{"formula": "CoNiTiZn", "sg": "I-4m2", "case": "copper substituting for cobalt, 1 in 8", "xc": "GGA-PBEsol", "density of states within about 0.4 eV of the Fermi level [states/eV per atom]": 0.595}
{"formula": "KLiS", "sg": "P63/mmc", "case": "bromine substituting for sulfur, 1 in 8", "xc": "DD-PBE0", "remark": "doubtful", "net spin moment of the cell [μB]": 0.500, "largest spin moment on one atom [μB]": 0.006}